First-principles data

Formula	Symmetry	Theory	Net magnetic moment [μB/atom]
OsSbAs	P212121	r2SCAN meta-GGA	0.0
TlBiSe2	R-3m	optB86b-vdW	0.0
CoCrO3	R32	DFT (PBE)	0.0
NaSbSe2	P21/c	r2SCAN meta-GGA	0.0
RbPd3O6	Cm	HSE06+D3	0.0
CsZn2F5	I41md	DFT (PBE)	0.0
RbZnIn2P3	P3m1	r2SCAN meta-GGA	0.0
NaLaTiReO6	P21	HSE06 hybrid DFT	0.0
thallic fluoride (TlF3)	Pm-3m	r2SCAN meta-GGA	0.0
scandium sesquioxide (Sc2O3)	R-3c	r2SCAN meta-GGA	0.0
MgTiOsSn	F-43m	r2SCAN meta-GGA	0.0
caesium hexachlorotantalate (CsTaCl6)	R-3	rev-vdW-DF2	0.0